Calculated properties

DFT-r2SCAN run on DyCr4Al8 in I4/mmm, tetragonal finished: total magnetic moment μ_tot excluding 4f electrons = 0.00 μB per formula unit